Sc2ZrGeN in Cmcm by r²SCAN → volume 16.8 A^3/atom
S₄SnSr₃ in R3m by r²SCAN → density ρ 3.85 g/cc, energy above the convex hull of competing phases 3 meV/atom, cohesive energy per atom 4.53 eV per atom
AlMgPS in P3m1 by HSE → volume 21.6 A^3/atom
CrGd₂N₂ in I4/mmm by r²SCAN → maximum local magnetic moment 6.91 μ_B, net magnetization 0.00 T, abs(P(E_F)) 0.00 %, energy advantage of parallel spin alignment over the best alternative arrangement -139.6 meV per magnetic atom
In₈Pb₂Zn in P4/mmm by r²SCAN → ΔH_f 0.03 eV per atom
BeNiO₂ in P3m1, temperature: 300, grain: 20 by r2SCAN+U → four-phonon contribution to the total scattering rate of heat-carrying phonons at 300 K (BTE, r2SCAN+U) 7.5 %, MFP above which phonons contribute half of κ_L at 300 K from the Boltzmann transport equation with r²SCAN+U 20.8 nm
CdMnO₃ in Pnma by r2SCAN+U with independent particles and r2SCAN+U's gap, at long wavelengths → zero-frequency birefringence at the independent-particle level 0.074, index of refraction n(λ → ∞) at the independent-particle level 3.30
Li5Nb5WO18 in P1 by HSE → magnetization M 0.00 Bohr magnetons per atom
CaBi2O4 in P-1, gap: own, wavelength: 193, period: 100, width: 30, height: 150 by r2SCAN, with independent particles → real part of the film's complex refractive index at 193 nm 2.03, film extinction coefficient at 193 nm 1.35
InZr2Se4 in P2/m by r2SCAN+rVV10 → G-modulus 20 GPa, elastic modulus (E) 51 GPa
ZnCo2O4 in P2/m by r²SCAN → density ρ 6.20 g/cc, energy above the convex hull of competing phases 177 meV/atom, cohesive energy per atom 4.51 eV per atom
AlGaMgN₄Si in Pc by r2SCAN+rVV10 → magnetization M 0.00 Bohr magnetons per atom
La₂NpO₄S in R3̄m by r2SCAN+U → highest zone-centre vibrational wavenumber excluding the longitudinal-optical (LO) shift 541 cm⁻¹, IR intensity ratio I_max/ΣI 44 %, integrated molar absorption coefficient of the strongest IR line 3133 km/mol per formula unit, volume-normalised total infrared band strength 51.07 km/mol per Å³, ν (strongest IR line) 267 cm⁻¹
Th₂Zn₁₇ in R3̄m, (101̄1) surface by r²SCAN → E_surf 1.31 J/m^2
AlC₂N₄Na in C2/m by B3LYP → volume 11.4 A^3/atom
ordered Ge₀.₈₇₅Si₀.₁₂₅ in P4̄3m by r2SCANh → magnetization M 0.00 Bohr magnetons per atom
Na3VO4 in Pmn21, temperature: 300 by Boltzmann equation in PET-MAD, on a structure that the potential relaxed and DFT didn't → MLIP-BTE ⟨κ_lat⟩ at 300 K 3.28 W m⁻¹ K⁻¹, phonon thermal conductivity in the direction of highest conductivity at 300 K from Boltzmann transport calculations with an ML potential 3.77 W m⁻¹ K⁻¹, lattice thermal conductivity along the least conductive direction at 300 K (BTE, machine-learned potential) 2.61 W m⁻¹ K⁻¹, highest-to-lowest directional ratio of lattice thermal conductivity κ_l at 300 K obtained by solving the BTE with a machine learning potential (MLP) 1.44, MLIP-BTE average κ_lat at 300 K with no isotope scattering 3.29 W m⁻¹ K⁻¹, phonon ⟨Γ/ω⟩ at 300 K (MLIP, BTE) 4.18 %
Ge₂Nd₂O₇ in Fd3̄m by r²SCAN (remark: 4f moments left out) → magnetization M 0.00 Bohr magnetons per atom
Ca8YBiS4F14 in P4mm by HSE → calculated minimum vertical gap between the valence and conduction bands 1.08 eV
Hg₃O₁₂PbTi₄ in R3̄ by r2SCAN+rVV10 → magnetization M 0.00 Bohr magnetons per atom
Mg5ZnSn6Sb12 in P1 by r²SCAN → volume 34.2 A^3/atom
KTe₂ in Pmma, wavelength: 633, thickness: 10 by r²SCAN → planar-surface α_s 42 %, luminous transmittance in daylight (10 nm film) 57 %, width of the photon-energy range with indefinite permittivity 2.75 eV, polarization contrast in reflectance at 633 nm 75 points
As₂S₂Se in C2/m by HSE → calculated minimum vertical gap between the valence and conduction bands 1.62 eV, calculated band gap in the presence of spin-orbit coupling 1.40 eV; vs expt.: As2S2Se (amorphous): optical gap 2.1 eV
AlLiP₂Zn in I2₁2₁2₁ by r2SCANh → ΔH_f -0.67 eV per atom